DFT results

Within DFT-r2SCAN, Cl6 Na4 Sn1 (Cmcm, No. 63) is found to have a per-atom electron population of the occupied Sn(5s) states of 2.0, a band center ε_5s − E_VBM of occupied Sn states of -4.26 eV, a per-atom electron population of the occupied Sn(5p) states of 1.2, a per-atom electron population of the occupied Cl(3p) states of 5.7 and a band center ε_3p − E_VBM of occupied Cl states of -1.73 eV.
Cs3Ce2SnS6 (C2/m) was studied in DFT-HSE06, where its calculated E_gap equals 0.2 eV.
Within r2SCAN+rVV10, Na4LiAt5 (R-3m) is found to have an enthalpy of formation of -1.2 eV per atom.
Co3 Nb2 Pt4 (C2/m, No. 12) was studied in DFT-r2SCAN, where its enthalpy of formation equals -0.4 eV per atom.
Within r2SCAN+U, B1 F6 In1 Mn1 (C2, No. 5) is found to have a ⟨μ_spin(Mn)⟩ including induced moments of 5 Bohr magnetons.
Within DFT-r2SCAN, Co8 Ga3 Ge1 Ti4 (R-3m, No. 166) is found to have a C11 of 337 GPa, a C12 of 117 GPa, a C13 of 92.6 GPa, a C33 of 361 GPa, a C44 of 85.8 GPa and a C14 of 33.8 GPa.
Pt1 Ru1 Ti1 (Cm, No. 8) was studied in DFT-r2SCAN, where its Drude plasma frequency equals 4.08 eV, its v_F,rms equals 4.04 ×10⁵ m/s, its ρ·λ equals 12.8 ×10⁻¹⁶ Ω m², its minimum plasma frequency equals 3.10 eV, its maximum plasma energy ħω_p equals 4.67 eV and its resistivity–mean free path product along the best axis equals 9.95 ×10⁻¹⁶ Ω m².
Ag6 Au2 S1 Se3 (C2, No. 5) was studied in DFT-r2SCAN, where its electron mass 12° off the a-axis equals 0.21 m₀ and its m_e* perpendicular to that axis equals 0.22 m₀.
Ca2Au4Zn3Ge (P-4m2) was studied in DFT-r2SCAN, where its average QTAIM atomic volume of Ca equals 14.7 Å^3, its average QTAIM atomic volume of Au equals 26.9 Å^3, its average QTAIM atomic volume of Zn equals 15.2 Å^3 and its average QTAIM atomic volume of Ge equals 19.3 Å^3.
Ag1 Pd1 Si2 Sr1 (I-4m2, No. 119) was studied in DFT-r2SCAN, where its first-neighbor distance r(Si–Si) equals 2.38 angstrom, its Ag–Si nearest-neighbor distance equals 2.55 angstrom, its Pd–Si nearest-neighbor distance equals 2.55 angstrom and its Sr–Si nearest-neighbor distance equals 3.31 angstrom.
SrTaO3 (P4/mbm) was studied in DFT-r2SCAN, where its real part of the dielectric function at 633 nm equals -1.7 and its imaginary part of the dielectric function at 633 nm equals 0.42.
Within r2SCAN+U+rVV10, Mn5 Ni1 O12 (C2/m, No. 12) is found to have a C46 of -5.3 GPa.
Within DFT-HSE06, C12H11F3N6 (P-1) is found to have a calculated E_gap of 4.8 eV.
Br4 In1 K1 Tl2 (P2/m, No. 10) was studied in r2SCAN+rVV10, where its per-atom electron population of the occupied K(3p) states equals 6.0, its band center ε_3p − E_VBM of occupied K states equals -13.48 eV, its per-atom electron population of the occupied Tl(6s) states equals 2.0, its band center ε_6s − E_VBM of occupied Tl states equals -4.56 eV, its per-atom electron population of the occupied Tl(6p) states equals 0.8 and its per-atom electron population of the occupied In(5s) states equals 1.9.
Ge3 La2 Mn1 Ni4 (P-4m2, No. 115) was studied in DFT-r2SCAN, where its per-atom electron population of the occupied La(5d) states equals 2.3, its normalized first moment of the occupied La 5d projected density of states about E_F equals -2.67 eV, its per-atom electron population of the occupied La(4f) states equals 0.2, its normalized first moment of the occupied La 4f projected density of states about E_F equals -1.87 eV, its per-atom electron population of the occupied Mn(3d) states equals 5.5 and its normalized first moment of the occupied Mn 3d projected density of states about E_F equals -3.16 eV.
Cu2 Pt1 Zn1 (I-4m2, No. 119) was studied in DFT-r2SCAN, where its lightness (L*) equals 84, its colour parameter a* equals 0.00, its CIE b* equals 6 and its colour coordinate C* (CIELAB) equals 6.
Cl6 Cr1 Hg1 K1 (P-31c, No. 163) was studied in r2SCAN+U+rVV10, where its Bader partial charge averaged over K sites equals 0.87 e, its Bader partial charge averaged over Hg sites equals 0.97 e, its Bader partial charge averaged over Cr sites equals 1.68 e and its Bader partial charge averaged over Cl sites equals -0.59 e.
Cl6 O2 Os2 Pb1 (Immm, No. 71) was studied in r2SCAN+rVV10, where its net magnetic moment μ equals 0.0 Bohr magnetons per atom.
Within DFT-r2SCAN, Al5 Ir4 Ta1 (P4/mmm, No. 123) is found to have a C11 of 423 GPa, a C12 of 126 GPa, a C13 of 154 GPa, a C33 of 325 GPa, a C44 of 146 GPa and a C66 of 114 GPa.
Ag1 F5 In1 (Immm, No. 71) was studied in DFT-r2SCAN, where its cell volume per atom equals 16 Å^3/atom.
Within r2SCAN shifted to the HSE06 gap, Ca1 P2 Sr1 Zn1 (Cmc2_1, No. 36) is found to have a RI (long-wavelength limit) of 2.86, a high-frequency dielectric constant of 8.16, an optical constant n at 589 nm of 3.29, a long-wavelength Δn of 0.007, a birefringence at a wavelength of 589 nm of 0.117 and a threshold energy for direct absorption of 1 per micrometer of 1.88 eV.
As2 O6 Ti1 Zn1 (Pm, No. 6) was studied in r2SCAN shifted to the HSE06 gap, where its threshold energy for direct absorption of 1 per micrometer equals 4.21 eV, its calculated optical absorption onset relative to E_g equals 0.14 eV, its threshold energy for direct absorption of 10 per micrometer equals 4.24 eV, its direct-transition absorption coefficient α(589 nm) equals 0.00 per μm and its ideal PCE at 0.5 μm absorber thickness (direct transitions only) equals 0.0 %.
Within r2SCAN+U, Li4Fe2WTeO12 (P1) is found to have an effective electron mass at 2° to the c direction of 1.4 m₀ and an effective electron mass at 5° to the [110] direction of 1.9 m₀.
Hf2GeC MAX phase was studied in DFT-r2SCAN, where its C11 equals 287 GPa, its C12 equals 81.6 GPa, its C13 equals 115 GPa, its C33 equals 293 GPa and its C44 equals 116 GPa.